Calculated properties

Task: estimate the PW91 result for a (10-11) slab of Ag (silver) in R-3m (12.3 Å film).
Answer: density of states within about 0.2 eV of the Fermi level 0.267 states/eV per atom

Q: What does PBEsol give for neutral interstitial Ti (Ti_i) in Zr3TiO8 in I-42m (24-atom cell, from the pure elements)?
A: The formation energy is 0.91 eV.